crystal & symmetry & case & functional & result \\
\hline
zinc blende aluminum arsenide & - & Ti$_{i}$ diffusion, 1+ charge state, unpaired electrons: 3 & r2SCAN meta-GGA & 3D migration barrier 1.96 eV \\
Nb3Te0.25Sn0.75 & Pm-3n & random alloy & r2SCAN meta-GGA & average niobium–tellurium nearest-neighbour (NN) separation 2.95 Å; average niobium–tin nearest-neighbour (NN) separation 2.96 Å \\
copper manganese chromium oxide CuMnCrO$_{4}$ & Imma, No. 74 & (001) surface plane, Mn$_{2}$O$_{4}$ termination above Cu, from the bulk band edges & r2SCAN meta-GGA & E$_{vac}$ − E$_{CBM}$ 5.12 eV \\
zinc silicate-III & - & neutral Zn vacancy (VZn), Zn-rich & r2SCAN meta-GGA & formation energy before geometry optimization 7.63 eV; change in total magnetic moment 2 μB \\